DFT results

## clean (0001)-oriented α-Al2O3 surface, C atom (bonded to H and 2 C, and to Al of the surface) of intact adsorbed ZrCp(NMe2)3, surface coverage 0.73 nm⁻²
r2SCAN+rVV10 results
remark: partly dissociated, with a bond stretched by over 18%; at best metastable, as a reacted form is lower
bond length C-H: 1.09 Å
shortest bond length C-C: 1.41 Å
longest bond length C-C: 1.46 Å
bond length C-Al (to the surface): 2.13 Å
height above the adsorbate-free surface's top heavy atom: 2.5 Å

## gaseous tetraisopropoxohafnium (Hf(OiPr)4), C atom (bonded to 3 H and C; one of 8 alike), isolated molecular species
r2SCAN+rVV10 results
bond length C-H: 1.09 Å
bond length C-C: 1.52 Å

## clean cubic TaN(100) in a distorted geometry, C atom (bonded to H and 2 C, and to Ta of the surface) of intact adsorbed acetylacetone (enol), surface coverage 0.65 nm⁻²
r2SCAN+rVV10 results
remark: the thin slab distorts; the surface is metastable, as it has a lower form; at best metastable, as a reacted form is lower
bond length C-H: 1.09 Å
shortest bond length C-C: 1.38 Å
longest bond length C-C: 1.49 Å
bond length C-Ta (to the surface): 2.78 Å
height above the adsorbate-free surface's top heavy atom: 1.8 Å

## (101) face of alpha-cristobalite SiO2 carrying 4.9 hydroxyls per square nanometre as single silanols, C atom (in C12H31MoN4; bonded to 3 H and C; C-C 1.53 Å; one of 3 alike) of the adsorbed product of the step O-H* + Mo(NtBu)2(NMe2)2 → O-Mo(NtBu)(NHtBu)(NMe2)2*, surface coverage 0.61 nm⁻²
r2SCAN+rVV10 results
remark: the product may have lower forms
bond length C-H: 1.09 Å
height above the adsorbate-free surface's top heavy atom: 3.1 Å

## Ir(111), with a quarter layer of O in fcc hollows (2×2), C atom (bonded to H and 2 C; one of 4 alike) of intact adsorbed benzotriazole, coverage 0.98 per nm²
r2SCAN+rVV10 results
bond length C-H: 1.08 Å
shortest bond length C-C: 1.38 Å
longest bond length C-C: 1.40 Å
height above the adsorbate-free surface's top heavy atom: 4.0 Å

## bare (0001)-oriented ruthenium surface, C atom (bonded to H and 2 C, and to 2 Ru of the surface; one of 3 alike) of intact adsorbed Mo(C6H6)2, surface coverage 0.99 nm⁻²
r2SCAN+rVV10 results
remark: partly dissociated, with a bond stretched by over 18%; at best metastable, as a reacted form is lower
bond length C-H: 1.13 Å
bond length C-C: 1.45 Å
shortest bond length C-Ru (to the surface): 2.18 Å
longest bond length C-Ru (to the surface): 2.44 Å
height above the adsorbate-free surface's top heavy atom: 2.0 Å

## gaseous propane (C3H8), C atom (bonded to 2 H and 2 C), isolated molecular species
r2SCAN+rVV10 results
bond length C-H: 1.09 Å
bond length C-C: 1.52 Å

## hydroxyl-covered monoclinic HfO2(-111) with OH densities of 2.3 nm⁻² (terminal) and 2.3 nm⁻² (bridging), C atom (bonded to H and 2 C; one of 2 alike) of intact adsorbed pyrrole, surface coverage 0.76 nm⁻²
r2SCAN+rVV10 results
bond length C-H: 1.08 Å
shortest bond length C-C: 1.39 Å
longest bond length C-C: 1.40 Å
height above the adsorbate-free surface's top heavy atom: 1.7 Å